Compound, System, Functional, Median heat-carrier MFP [nm], Median speed of heat-carrying phonons [km/s], κ-weighted median phonon relaxation time [ps]
ZnAl2O4 spinel, 600 K, r²SCAN, 40, 4.4, 7.2